First-principles data

crystal	space group	case	method	result	experiment
CaAs2O6	P-31m	temperature: 300	r2SCAN	lattice thermal conductivity in its best direction at 300 K by the Boltzmann equation in r2SCAN 21.67 W/(m K); mean lattice thermal conductivity with one isotope of each element at 300 K by the Boltzmann equation in r2SCAN 17.19 W/(m K); share of the heat-carrying phonons' scattering that is by four-phonon collisions at 300 K by the Boltzmann equation in r2SCAN 3.7 %; free path beyond which half of the heat is carried at 300 K by the Boltzmann equation in r2SCAN 34.6 nm; lattice thermal conductivity along a at 300 K by the Boltzmann equation in r2SCAN 21.67 W/(m K); lattice thermal conductivity along b at 300 K by the Boltzmann equation in r2SCAN 21.67 W/(m K)	-
rhombohedral LuBiO$_2$	R$\bar{3}$m	-	Ziman's formula (on r2SCAN's electron-phonon coupling, with PBEsol's spin-orbit correction)	rise of the phonon-limited resistivity with temperature at 300 K in r2SCAN, with any correction for spin-orbit coupling 0.341 % per K	-
orthorhombic LaGaN$_2$	Pbca	-	r2SCAN	volume 16 Å³/atom	-
rhombohedral nickel sesquioxide	R$\bar{3}$c	-	r2SCAN+U	formation energy -0.9 eV/atom	Ni2O3 (phase not stated): formation enthalpy -489.5 kJ/mol